First-principles data

With r²SCAN, we obtain for an In atom (bonded to 5 O; 2.62 Å from the defect) at two interstitial H from a split H2 (charge 0; as one H on metal and a hydroxyl; the metals nearest to either H are Zn at 1.8 Å, In at 2.0 Å, Zn at 2.5 Å, In at 2.6 Å and In at 2.6 Å) in amorphous indium-zinc oxide (2:1 In:Zn) (remark: such values missed their lab check, which had only other elements; a learned potential made the glass) a C_Q(¹¹⁵In) of 183 MHz and an electric field gradient asymmetry parameter of 0.52.
With LAK on r2SCAN geometries, we obtain for an In atom (bonded to 6 O; to 5 O without the defect; 3.18 Å from the defect) at interstitial H (charge -1; as H on metal; nearest metals In at 1.9 Å, In at 1.9 Å, In at 2.4 Å, In at 3.1 Å and In at 3.2 Å) in amorphous In-Ga oxide (In:Ga = 3:1) (remark: such values missed their lab check, which had only other elements; a learned potential made the glass; usually not the lowest form at this charge) a C_Q(¹¹⁵In) of -263 MHz.
Calculations on an In atom (bonded to 5 O; 3.49 Å from the defect) at an O vacancy with one H 3.5 Å away (charge -1; as H on metal; the missing O was bonded to 1 In and 3 Zn; the metals nearest to the vacant site are Zn at 1.5 Å, Zn at 2.0 Å, Zn at 2.1 Å, In at 2.1 Å and In at 3.5 Å) in amorphous indium-zinc oxide (1:3 In:Zn) with r²SCAN (remark: such values missed their lab check, which had only other elements; a learned potential made the glass; it may ionize in a larger cell; metals trap two of the electrons, and in HSE06 such forms are almost never as stable as charge +1) yield a C_Q(¹¹⁵In) of -162 MHz and an electric field gradient asymmetry parameter of 0.52.
Calculations on an In atom (bonded to 6 O; 3.08 Å from the defect) at an O vacancy (charge +2; the missing O was bonded to 2 In and 1 Zn; nearest metals Zn at 1.9 Å, In at 1.9 Å, In at 2.3 Å, In at 3.1 Å and In at 3.2 Å) in amorphous In-Ga-Zn oxide (In:Ga:Zn = 4:1:1) with r²SCAN (remark: such values missed their lab check, which had only other elements; a learned potential made the glass) yield a C_Q(¹¹⁵In) of 249 MHz and an electric field gradient asymmetry parameter of 0.27.
Calculations on an In atom (bonded to 6 O; 2.60 Å from the defect) at interstitial H (charge +1; as a hydroxyl; nearest metals In at 2.5 Å, In at 2.5 Å, In at 2.6 Å, In at 2.9 Å and Ga at 3.0 Å) in amorphous In-Ga oxide (In:Ga = 2:1) with HSE06 on r2SCAN geometries (remark: such values missed their lab check, which had only other elements; a learned potential made the glass) yield a C_Q(¹¹⁵In) of 293 MHz.
Calculations on an In atom (bonded to 5 O; to 4 O without the defect; 3.42 Å from the defect) at an O vacancy (charge +2; the missing O was bonded to 2 Ga and 2 Zn; nearest metals Ga at 2.1 Å, Zn at 2.2 Å, Zn at 2.3 Å, Ga at 2.4 Å and In at 3.4 Å) in a-InGaZnO4 obtained at a quenching rate of 3 K ps⁻¹ with LAK on r2SCAN geometries (remark: such values missed their lab check, which had only other elements; a learned potential made the glass) yield a C_Q(¹¹⁵In) of -249 MHz.
Calculations on an In atom (bonded to 6 O and 1 H; to 6 O without the defect; 2.32 Å from the defect) at interstitial H (charge -1; as H on metal; nearest metals Zn at 1.7 Å, Ga at 2.0 Å, In at 2.2 Å, In at 2.3 Å and Zn at 2.9 Å) in amorphous indium gallium zinc oxide with an atomic ratio of In:Ga:Zn = 2:3:1 with LAK on r2SCAN geometries (remark: such values missed their lab check, which had only other elements; a learned potential made the glass; usually not the lowest form at this charge) yield a C_Q(¹¹⁵In) of -273 MHz.
With HSE06 on r2SCAN geometries, we obtain for an In atom (bonded to 5 O at 2.06 to 2.31 Å) in amorphous indium-zinc oxide (1:1 In:Zn) (no defects, quench #5) (remark: such values missed their lab check, which had only other elements; a learned potential made the glass; the sign means little, as η is near 1) a C_Q(¹¹⁵In) of 151 MHz.
With r²SCAN, we obtain for an In atom (bonded to 6 O; 3.23 Å from the defect) at interstitial H (charge -1; as a hydroxyl; nearest metals Ga at 2.4 Å, Ga at 2.5 Å, Ga at 2.7 Å, Ga at 2.8 Å and In at 3.2 Å) in amorphous indium-gallium oxide (1:2 In:Ga) (remark: such values missed their lab check, which had only other elements; a learned potential made the glass; it may ionize in a larger cell; metals trap two of the electrons, and in HSE06 such forms are almost never as stable as charge +1) a C_Q(¹¹⁵In) of 145 MHz and an electric field gradient asymmetry parameter of 0.72.
Calculations on an In atom (bonded to 5 O; 3.55 Å from the defect) at interstitial H (charge -1; as H on metal; nearest metals In at 1.9 Å, In at 2.8 Å, In at 2.8 Å, In at 3.1 Å and In at 3.5 Å) in amorphous form of In2O3 with HSE06 on r2SCAN geometries (remark: such values missed their lab check, which had only other elements; a learned potential made the glass; usually not the lowest form at this charge) yield a C_Q(¹¹⁵In) of 217 MHz.
Calculations on an In atom (bonded to 5 O; 2.64 Å from the defect) at interstitial H (charge -1; as a hydroxyl; nearest metals In at 2.6 Å, In at 2.7 Å, In at 2.7 Å, In at 3.0 Å and In at 3.1 Å) in amorphous indium-zinc oxide (5:1 In:Zn) with LAK on r2SCAN geometries (remark: such values missed their lab check, which had only other elements; a learned potential made the glass; it may ionize in a larger cell; metals trap two of the electrons, and in HSE06 such forms are almost never as stable as charge +1; includes a lasting rearrangement of the glass) yield a C_Q(¹¹⁵In) of -227 MHz.
Calculations on an In atom (bonded to 5 O; 3.66 Å from the defect) at an O vacancy (charge +2; the missing O was bonded to 2 In and 2 Zn; nearest metals Zn at 2.2 Å, In at 2.5 Å, Zn at 2.6 Å, In at 2.7 Å and Zn at 3.6 Å) in amorphous indium gallium zinc oxide with an atomic ratio of In:Ga:Zn = 3:1:1 with LAK on r2SCAN geometries (remark: such values missed their lab check, which had only other elements; a learned potential made the glass) yield a C_Q(¹¹⁵In) of -213 MHz.